At the scalar-relativistic r2SCAN level, an isolated pair of neutral Be and P atoms (lowest electronic state found, relative to the separate atoms) (remark: not checked against measurements) shows an interaction energy at a separation of 0.7 Å of 70.90 eV, an interaction energy at a separation of 0.8 Å of 46.86 eV, an interaction energy at a separation of 0.9 Å of 32.14 eV, an interaction energy at a separation of 1 Å of 22.16 eV, an interaction energy at a separation of 1.1 Å of 14.84 eV and an interaction energy at a separation of 1.2 Å of 9.454 eV.